| Crystal | Symmetry | Theory | Binding energy of the lowest Q = 0 exciton [eV] | Refractive index at 589 nm including excitonic effects |
|---|---|---|---|---|
| SiGeO4 | Cc | HSE06+BSE | 1.404 | 1.603 |